r²SCAN run on iron silicide FeSi3 (P2_1/m) finished: rigidity modulus = 106 GPa, E-modulus = 260 GPa